Computed values

clean Ru(0001) surface, reaction Ru(chd)(CO)3 → Ru(chd)(CO)3* (between the inhibitors; Ru(chd)(CO)3 = tricarbonyl(1,3-cyclohexadiene)ruthenium) at a full inhibitor layer of pyridine (bound by pyridine → pyridine*; 2.5 per nm²), A = 1.57 nm² per cell / r2SCAN+rVV10 (remark: not checked against measurements; the inhibitors move aside, over an unknown barrier) / ΔE_rxn (separated reactants → adsorbed products): -2.69 eV